{"formula": "excess oxygen atom in a-Ru80P20", "case": "mean of the per-cell values", "xc": "r2SCAN on a learned potential's geometries", "remark": "a learned potential made the glass; too high, as those sites weren't relaxed in DFT", "median site-energy offset above the most stable site, excluding it [eV]": 1.40}
{"formula": "an extra C atom in amorphous Ta50C25N25", "case": "mean over cells", "xc": "r2SCAN on a learned potential's geometries", "remark": "a learned potential made the glass; too high, as those sites weren't relaxed in DFT", "median site-energy offset above the most stable site, excluding it [eV]": 3.04}
{"formula": "excess helium atom in a-MoN", "case": "mean of the per-cell values", "xc": "r2SCAN on a learned potential's geometries", "remark": "a learned potential made the glass; too high, as those sites weren't relaxed in DFT", "median site-energy offset above the most stable site, excluding it [eV]": 2.05}